{"compound": "MoNiP8", "space_group": "#163", "method": "DFT (r2SCAN)", "u_rms,∥c(Mo, 298 K) [angstrom]": 0.060, "root-mean-square displacement of molybdenum perpendicular to the c axis at 298 K [angstrom]": 0.059, "u_rms,∥c(Ni, 298 K) [angstrom]": 0.057, "root-mean-square displacement of nickel perpendicular to the c axis at 298 K [angstrom]": 0.057, "u_rms,∥c(P, 298 K) [angstrom]": 0.064, "root-mean-square displacement of phosphorus perpendicular to the c axis at 298 K [angstrom]": 0.064}
{"compound": "RbZn(HSeO3)2Cl", "space_group": "#13", "method": "DFT (r2SCAN)", "rms displacement of H along the a axis at 298 K [angstrom]": 0.176, "RMS atomic displacement (H, b axis, 298 K) [angstrom]": 0.190, "u_rms,∥c(H, 298 K) [angstrom]": 0.188, "rms displacement of Se along the a axis at 298 K [angstrom]": 0.135, "RMS atomic displacement (Se, b axis, 298 K) [angstrom]": 0.136, "u_rms,∥c(Se, 298 K) [angstrom]": 0.101}
{"compound": "BaMgMnTe3", "space_group": "#63", "method": "r²SCAN+rVV10", "rms displacement of Ba along the a axis at 298 K [angstrom]": 0.105, "RMS atomic displacement (Ba, b axis, 298 K) [angstrom]": 0.118, "u_rms,∥c(Ba, 298 K) [angstrom]": 0.153, "rms displacement of Mg along the a axis at 298 K [angstrom]": 0.139, "RMS atomic displacement (Mg, b axis, 298 K) [angstrom]": 0.156, "u_rms,∥c(Mg, 298 K) [angstrom]": 0.124}
{"compound": "RbUBr6", "space_group": "R-3", "method": "r²SCAN+rVV10", "u_rms,∥c(Rb, 298 K) [angstrom]": 0.187, "root-mean-square displacement of rubidium perpendicular to the c axis at 298 K [angstrom]": 0.272, "u_rms,∥c(U, 298 K) [angstrom]": 0.121, "root-mean-square displacement of uranium perpendicular to the c axis at 298 K [angstrom]": 0.143, "u_rms,∥c(Br, 298 K) [angstrom]": 0.180, "root-mean-square displacement of bromine perpendicular to the c axis at 298 K [angstrom]": 0.186}